First-principles data

Crystal  Space group  Case  Method  ΔEf [eV]
Ni6SrP2  P4/mmm  neutral antisite nickel on the phosphorus sublattice (Ni_P), 36-atom supercell, referenced to the pure elements  r2SCAN meta-GGA  2.5
ZnRh2B  P21/m  neutral antisite rhodium on the zinc sublattice (Rh_Zn), 32-atom supercell, referenced to the pure elements  MACE-MPA-0 (machine-learned potential)  1.5